We ran PET-OMat-S (machine-learned potential) on a neutral Fe-site vacancy (site 2 of 6) in CoFe14Ni (space group Cmmm) (32-atom cell, from the pure elements) and found that its energy of formation is 2.12 eV. We ran PBEsol on a neutral vanadium-site vacancy in Se4VZr (space group P21) (24-atom cell, from the pure elements) and found that its energy of formation is 2.22 eV.